| formula | space group | theory | calculated band gap [eV] |
|---|---|---|---|
| LaY4Co2 | C2/c | GGA-PBE | 0.00 |